r2SCAN+rVV10 gives Hg2PoTe [Cmmm, #65] a theoretical density of 7.97 g/cm3, a formation energy ΔE_cp relative to the most competing phases of 70 meV/atom, an atomization energy per atom of 1.64 eV/atom and a density of states at the Fermi energy of 0.01 per eV per atom.